Computed values

Formula, Space group, Method, Volume per atom [Å³/atom]
orthorhombic molybdenum tetraboride, "Immm, No. 71", MACE-MPA-0 (machine-learned potential), 8.6